Within HSE03, Ag2LaSi2 (I4/mmm, tetragonal) is found to have a density of states within about 0.2 eV of the Fermi energy of 0.221 states/eV per atom.

Within optB88-vdW, AgWSr2O6 (C2/m, monoclinic) (+3.6% uniaxial strain along [001]) is found to have a density of states within about 0.2 eV of the Fermi energy of 0.324 states/eV per atom.

Hf2TaB6 (P6/mmm) was studied in r2SCAN-L, where its density of states within about 0.2 eV of the Fermi energy equals 0.195 states/eV per atom.

Within r2SCAN meta-GGA, VZrSi (P-62m, hexagonal) is found to have a density of states within about 0.2 eV of the Fermi energy of 0.896 states/eV per atom, a spin polarisation near the Fermi level of 1.33 % and a largest on-site spin moment of 1.556 μ_B.

Within HSE06 hybrid DFT, Cu3AgPt2 (P4/mmm, tetragonal) is found to have a density of states within about 0.2 eV of the Fermi energy of 0.275 states/eV per atom, a Hill shear modulus of 51.63 GPa, a Young's modulus E in the Hill approximation of 139.3 GPa, an elastic modulus C11 of 244.9 GPa, an elastic modulus C12 of 95.28 GPa and an elastic modulus C13 of 142.1 GPa.

CV2 (P-3m1, trigonal) (+2% biaxial strain in the (11-20) plane, other dimensions held) was studied in HSE06 hybrid DFT (remark: doubtful: the average over energy may be far from the value at the Fermi level itself, and can even change the other way), where its density of states within about 0.2 eV of the Fermi energy equals 0.314 states/eV per atom.

Zr4NbC4 (I4/m) was studied in PBEsol+SOC, where its density of states within about 0.2 eV of the Fermi energy equals 0.471 states/eV per atom.

Ni3Fe4 (I4/mmm, tetragonal) was studied in DFT (PBEsol) (remark: doubtful: the average over energy may be far from the value at the Fermi level itself, and can even change the other way), where its density of states within about 0.2 eV of the Fermi energy equals 0.916 states/eV per atom.

MoFe8 (I4/mmm) was studied in DFT (PBEsol), where its density of states within about 0.2 eV of the Fermi energy equals 1.226 states/eV per atom, its spin polarisation near the Fermi level equals -3.92 % and its largest on-site spin moment equals 1.539 μ_B.

Within AM05, Al2Ag3Sr (P6/mmm, hexagonal) (+1.5% uniaxial strain along [0001]) is found to have a density of states within about 0.2 eV of the Fermi energy of 0.463 states/eV per atom, a strain energy of 1.624 meV atom⁻¹ and a uniaxial stress σ (positive in tension) of 1.555 GPa.

Ga2YSb (P4/mmm, tetragonal) was studied in DFT (PBEsol), where its density of states within about 0.2 eV of the Fermi energy equals 0.331 states/eV per atom.

Within r2SCAN+SOC, Nb2MoSe6 (C2/m) (remark: doubtful) is found to have a density of states within about 0.2 eV of the Fermi energy of 0.284 states/eV per atom.

Al5CoHf (P4/mmm, tetragonal) was studied in DFT (PBEsol), where its density of states within about 0.2 eV of the Fermi energy equals 0.341 states/eV per atom.

MoSi2-type PdTi2 (+0.5% uniaxial strain along [001]) was studied in DFT-LDA, where its density of states within about 0.2 eV of the Fermi energy equals 0.666 states/eV per atom and its mean magnitude of the group velocity on the Fermi surface equals 3.996 10⁵ m/s.

Within r2SCAN+SOC, Al2Co4MoTa (P4/mmm, tetragonal) (-1.5% biaxial strain in the (001) plane) is found to have a density of states within about 0.2 eV of the Fermi energy of 0.285 states/eV per atom, a largest on-site spin moment of 1.239 μ_B and a largest orbital moment magnitude on any atom of 0.040 μ_B.

Within HSE06 hybrid DFT, Sn6CuPd (R-3, rhombohedral) (on the lattice of PdAuSn6) (remark: doubtful) is found to have a density of states within about 0.2 eV of the Fermi energy of 0.389 states/eV per atom.

Within DFT (PBEsol), Zn4AuHf (P6/mmm, hexagonal) (-2.4% uniaxial strain along [0001]) is found to have a density of states within about 0.2 eV of the Fermi energy of 0.346 states/eV per atom, a strain energy of 5.615 meV atom⁻¹ and a uniaxial stress σ (positive in tension) of -4.407 GPa.

PdPt2IrSi4 (Pm, monoclinic) (+1% biaxial strain in the (010) plane) was studied in r2SCAN meta-GGA, where its density of states within about 0.2 eV of the Fermi energy equals 0.215 states/eV per atom, its strain energy equals 2.517 meV atom⁻¹ and its direction-averaged in-plane stress σip (positive for tension) equals 2.470 GPa.

Within r2SCAN meta-GGA, PtPd2CoTe6 (R-3, rhombohedral) (at 2 GPa) (remark: doubtful) is found to have a density of states within about 0.2 eV of the Fermi energy of 0.455 states/eV per atom.

Within DFT (PBEsol), Pd2Pt2Ba2As3 (I-4m2, tetragonal) (on the lattice of Ba2Pt2Pd2P3) (remark: doubtful) is found to have a density of states within about 0.2 eV of the Fermi energy of 0.404 states/eV per atom.

Within optB88-vdW, Al3Co2W3 (P-62m, hexagonal) (on the lattice of Ti3Co2Al3) is found to have a density of states within about 0.2 eV of the Fermi energy of 0.830 states/eV per atom.

Co6WTa (Pmm2, orthorhombic) (+2% biaxial strain in the (001) plane, other dimensions held) was studied in HSE06 hybrid DFT (remark: doubtful: the cells may be in different spin or electronic states, so their differences needn't come from the stated change), where its density of states within about 0.2 eV of the Fermi energy equals 0.347 states/eV per atom, its spin polarisation near the Fermi level equals -2.91 % and its largest on-site spin moment equals 1.858 μ_B.

Pd6MnTi (P4/mmm, tetragonal) was studied in DFT (PBEsol), where its density of states within about 0.2 eV of the Fermi energy equals 0.738 states/eV per atom, its spin polarisation near the Fermi level equals 19.05 %, its largest on-site spin moment equals 3.845 μ_B, its magnetocrystalline anisotropy energy (MAE, easy axis positive) equals -0.011 meV atom⁻¹, its magneto-crystalline anisotropy energy (MAE) per volume (positive values favour an easy axis) equals -0.123 MJ/m³ and its orbital magnetic moment μL of the most magnetic species equals 0.011 μ_B.

Pb3Sn5Si2 (Imm2, orthorhombic) (-4.5% biaxial strain in the (010) plane) was studied in MVS, where its density of states within about 0.2 eV of the Fermi energy equals 0.146 states/eV per atom.

Within DFT-LDA, RbNaAuBr4 (Pmmm) is found to have a density of states within about 0.2 eV of the Fermi energy of 0.241 states/eV per atom.

Within optB88-vdW+SOC, Mn2PtSc3 (P4/mmm, tetragonal) is found to have a density of states within about 0.2 eV of the Fermi energy of 1.362 states/eV per atom, a largest on-site spin moment of 2.955 μ_B and a largest orbital moment magnitude on any atom of 0.022 μ_B.

Mn3Fe2Pt (P3m1) was studied in DFT (PBEsol) (remark: not the ground state; doubtful), where its density of states within about 0.2 eV of the Fermi energy equals 1.207 states/eV per atom, its spin polarisation near the Fermi level equals 1.27 %, its Hill shear modulus equals 140.7 GPa, its Young's modulus E in the Hill approximation equals 347.2 GPa, its elastic modulus C11 equals 475.3 GPa and its elastic modulus C12 equals 132.7 GPa.

Within vdW-DF-C09, AgCo3Ca2 (R-3m, rhombohedral) is found to have a density of states within about 0.2 eV of the Fermi energy of 0.806 states/eV per atom, a spin polarisation near the Fermi level of -47.63 % and a largest on-site spin moment of 1.265 μ_B.

Within HSE06 hybrid DFT, Ag4Mg2Ba (I4/mmm, tetragonal) is found to have a density of states within about 0.2 eV of the Fermi energy of 0.230 states/eV per atom.

Within AM05, GaCu2La (R-3m, rhombohedral) is found to have a density of states within about 0.2 eV of the Fermi energy of 0.689 states/eV per atom, a mean magnitude of the group velocity on the Fermi surface of 4.105 10⁵ m/s and a relative energy E_rel (reference: P63/mmc structure) of -4.94 meV atom⁻¹.

Pt2BaP (I41/amd, tetragonal) (+4.5% biaxial strain in the (110) plane, other dimensions held) was studied in r2SCAN meta-GGA, where its density of states within about 0.2 eV of the Fermi energy equals 0.311 states/eV per atom, its strain energy equals 66.28 meV atom⁻¹ and its direction-averaged in-plane stress σip (positive for tension) equals 8.070 GPa.

Within DFT (PBEsol), NiCo6Ru (P4/mmm, tetragonal) is found to have a density of states within about 0.2 eV of the Fermi energy of 1.373 states/eV per atom, a spin polarisation near the Fermi level of -23.67 %, a Hill shear modulus of 136.1 GPa, a Young's modulus E in the Hill approximation of 344.5 GPa, an elastic modulus C11 of 364.0 GPa and an elastic modulus C12 of 186.6 GPa.